1. CaSnO2S (space group P4/mmm): DFT-PBEsol E_form -1.59 eV atom⁻¹
2. ordered SnSe₀.₇₅S₁.₂₅ (space group Cm): PBE+D3(BJ) E_form -0.46 eV atom⁻¹
3. C₂InPbY₆ (space group P4/mmm): revPBE (remark: doubtful: it includes the strain energy of another functional's geometry) E_form -0.58 eV atom⁻¹
4. Al₅Cu₃Mn₃Zn (space group P4mm): DFT-PBEsol E_form -0.21 eV atom⁻¹
5. TiTa5Al2C4 (space group P3m1): DFT-PBEsol (remark: doubtful: it includes the strain energy of another functional's geometry) E_form -0.71 eV atom⁻¹
6. AsSbSeTe₂ (space group Imm2): r²SCAN+D3(BJ) (remark: doubtful: it includes the strain energy of another functional's geometry) E_form 0.07 eV atom⁻¹
7. Mo₃ReS₈ (space group P6̄m2): PBE+D3(BJ) E_form -0.85 eV atom⁻¹
8. Ti2Mo2VN5 (space group I4mm): RPBE (remark: doubtful: it includes the strain energy of another functional's geometry) E_form -0.75 eV atom⁻¹
9. antiperovskite CGaMn₃, moments aligned ferromagnetically: DFT-PBE E_form -0.16 eV atom⁻¹
10. Co₃PdSi₈ (space group Cmmm): DFT-PBEsol E_form -0.52 eV atom⁻¹
11. Ge₂HfSi (space group R3m): DFT-PBE E_form 0.32 eV atom⁻¹
12. InLiTe (space group Pnma): DFT (LDA) (remark: doubtful: it includes the strain energy of another functional's geometry) E_form -0.58 eV atom⁻¹
13. Co₂FeNi (space group P4/mmm): DFT-r2SCAN (remark: doubtful: it includes the strain energy of another functional's geometry) E_form 0.01 eV atom⁻¹
14. ordered Hg₀.₆₂₅Zn₀.₃₇₅S₀.₈₇₅Se₀.₁₂₅ (space group P3m1): DFT-PBE (remark: doubtful) E_form -0.33 eV atom⁻¹
15. AgInO (space group F4̄3m): DFT-PBE E_form -0.25 eV atom⁻¹
16. As₇Cu₉Mn₃Pr₂ (space group Pm): DFT-PBE E_form -0.32 eV atom⁻¹
17. HgZnSe2 (space group P3m1): DFT (LDA) (remark: doubtful: it includes the strain energy of another functional's geometry) E_form -0.34 eV atom⁻¹
18. ordered Cd₀.₂₅Zn₀.₇₅O (space group R3m): DFT-PBE E_form -1.26 eV atom⁻¹
19. ordered Ta₀.₅Nb₀.₅N (space group P6̄m2): DFT-PBE E_form -1.17 eV atom⁻¹
20. N₃Nb₂Ta (space group P6̄m2): AM05 (remark: doubtful: it includes the strain energy of another functional's geometry) E_form -1.45 eV atom⁻¹
21. Al2NP (space group P-3m1): DFT-r2SCAN (remark: doubtful: it includes the strain energy of another functional's geometry) E_form -0.30 eV atom⁻¹
22. AsIn₃P₂ (space group I4̄m2): DFT-PBEsol E_form -0.19 eV atom⁻¹
23. FeLuO₃ (space group Cc): PBE+U E_form -2.94 eV atom⁻¹
24. SnCuO2 (space group P4mm): PBE+D3(BJ) E_form -0.79 eV atom⁻¹